Simulation summary

1. Ga6AsP4N (space group P1): PET-MAD-S 1.6 (machine-learned potential) volume per atom 18.9 A^3/atom
2. Cu2O (space group Pn-3m), (111) surface, 9.9 Å film: PBE conduction band minimum below the vacuum level 4.36 eV; vs observed: Cu2O (Pn-3m): electron affinity 3.1 eV (approximate value)
3. Zn3S2Se (space group Imm2), (100) face, film thickness 7.6 Å: LDA computed E_gap 2.26 eV
4. Cd2Zn2SeS3 (space group Fmm2): PW91 m_e* 0.13 m0
5. PbSiGe2 (space group R3m), (11-20) face, film thickness 8.5 Å: RPBE (remark: doubtful) work function Φ 4.44 eV
6. NbWSi4, (010)-oriented slab, t_film ≈ 12 Å, surface ∥ parent {001}_tet, Ge replacing the outermost Si: PBE average nearest-neighbor distance 2.623 angstrom, geometric thickness (center to center of the outermost atoms) 11.08 angstrom, distance from a substituted site to the nearest host atom in the film 2.619 angstrom
7. Cd4Se3S (space group Pm-3m), In substituting for Cd (next to 6 Se), 25% In: LDA DOS within ~0.4 eV of E_F 0.125 states/eV per atom
8. K2BiSbF12 (space group Cmmm): LDA directionally averaged hole effective mass (harmonic mean) 4.828 m0, Γ-point frequency of the computational cell's topmost phonon branch 648.1 cm-1, excess enthalpy over a mechanical mixture of P42/mcm KBiF6 and P42/mcm KSbF6 0.832 meV/atom
9. GeSi4 (space group Cm), neutral Li interstitial, 30-atom cell, Si-rich: LDA (remark: doubtful: it includes the strain energy of another functional's geometry) formation energy E_f 0.17 eV
10. Sc2O3 (space group Pbcn): MACE-MPA-0 (machine-learned potential) E_form -3.64 eV atom⁻¹; vs observed: Sc2O3 (Ia-3): formation enthalpy -1909.9 kJ/mol (298 K)
11. GeCSi3 (space group Cm): AM05 DOS within ~0.4 eV of E_F 0.086 states/eV per atom
12. MoPt2 (space group Immm), (001) face, film thickness 16.7 Å: PBE DOS within ~0.2 eV of E_F 0.819 states/eV per atom